Computed values

galena (PbS) [Fm-3m]
functional: GW (G0W0 from PBE)
theoretical band gap: 0.82 eV
measured: band gap 0.41 eV (cubic, 298 K)

WMo2C3 [P-6m2], at 3 GPa
functional: PET-OMAD-S (machine-learned potential)
average volume per atom: 10.1 Å³ per atom

AlCuIr [Pmmm]
functional: PBEsol
density of states within about 0.2 eV of the Fermi energy: 0.362 states/eV per atom
mean Fermi velocity ⟨v$_{F}$⟩: 7.911 10⁵ m/s
arithmetic mean of the Voigt and Reuss shear moduli: 61.70 GPa
E$_{VRH}$: 163.9 GPa
polycrystalline Poisson's ratio ν (Hill average): 0.328
polycrystalline longitudinal elastic wave velocity v$_{l}$: 4.975 km s⁻¹

ZrTi7Co8 [I4/mmm]
functional: PBE
a-axis length: 6.013 Å
c-axis lattice parameter: 12.07 Å